| Compound | Case | Method | Remark | Shortest Co-Ir distance [Å] | Bader charge of the Co solute [e] | Expansion normal to the boundary, relative to the clean one [Å] |
|---|---|---|---|---|---|---|
| Co at the Σ9 (114)[1-10] symmetric tilt grain boundary in fcc Ir | substituting for Ir, 0.8 solute atoms per nm² | DFT-r2SCAN | a lower structure may exist | 2.54 | 0.56 | -0.02 |